Calculated properties

In7Mg2 in P-31m by DFT-LDA (remark: doubtful) => electronic density of states near the Fermi level (within about 0.2 eV) 0.334 states/eV per atom
LiN3 in R-3m, (11-20) surface, 4.9 Å film by sX-LDA => calculated minimum direct band gap 4.578 eV